First-principles data

[r2SCAN+D3(BJ)] hexagonal In2TeSe [No. 186], freestanding sheet, N = 2 layers (remark: doubtful): electron affinity χ = 4.65 eV